HSE predicts that a freestanding sheet of SnPtS$_2$Se$_2$ has a calculated bandgap of 1.6 eV.
GGA-PBEsol gives HfZr$_2$TiN$_4$ (P2/m) ((001)-plane biaxial strain: +3.6%, cell clamped out of plane) a calculated bandgap of 0.0 eV.
GFN1-xTB (tight binding) gives β-silicon nitride (P6$_3$/m) (at 20 gigapascals) a calculated bandgap of 5.4 eV. In experiments on Si3N4 (amorphous) at ambient pressure, the band gap is 5.0 eV (stoichiometric).
HSE06@PBE gives Bi$_3$AsO$_7$ (P-1) a calculated bandgap of 3.2 eV.
LDA (VWN) predicts that Mg$_3$Sb (Pm-3m) has a calculated bandgap of 0.0 eV.
GGA-PBE gives TaNbHf$_3$Mn (R3m) a calculated bandgap of 0.0 eV.
r2SCAN+rVV10 gives MoPtSe$_4$ (P2/m) a calculated bandgap of 0.0 eV.
HSE predicts that TiSiO4 (Cmmm) (+1.6% biaxial strain in the (010) plane, other dimensions held) has a calculated bandgap of 2.6 eV.